DFT results

Crystal & Space group & Method & Average nearest-neighbor distance around Mo (CN = 15) [Å] \\
\hline
Co2MoTi2Si3 & No. 63 & PBE & 2.908 \\